Simulation summary

PBEsol on HSE06 geometries gives C replacing O (C_O) in monoclinic gallium(III) oxide (charge -1, spin 1/2, on the O site with 3 Ga at a mean 1.87 Å, about Cs symmetry, nucleus: O with 3 Ga at 1.87 to 1.94 Å, 3.06 Å from the atom with the most spin, mean of 2 alike) a Fermi contact hyperfine coupling a_iso of ¹⁷O of -7.31 MHz, an anisotropic ¹⁷O hyperfine coupling constant b (A∥ = a + 2b) of -2.48 MHz, a quadrupolar coupling constant χ of oxygen-17 of 4.90 MHz and a local spin population from Voronoi analysis of 0.014 electrons.